| formula | case | functional | remark | log10 of the rate constant of the reaction from the adsorbed state in s⁻¹ (250 °C) |
|---|---|---|---|---|
| amorphous HfO2 surface with an OH density of 6.7 nm⁻² | reaction [C3H4F3S]* + Hf(NMe2)4 → NMe2* + [C3H4F3S]Hf(NMe2)3 (Hf(NMe2)4 = tetrakis(dimethylamido)hafnium) at a full inhibitor layer of CF3C2H4SH (bound by CF3C2H4SH + OH* → C3H4SF3* + H2O; 3.3 per nm²), cell footprint 1.19 nm², gas pressure set to 10 Pa | transition-state theory on ωB97M-V//r2SCAN+rVV10 | not checked against measurements; from a constrained structure, not a true saddle; one patch of a glass that a learned potential made; with estimated vibrations | -7.2 |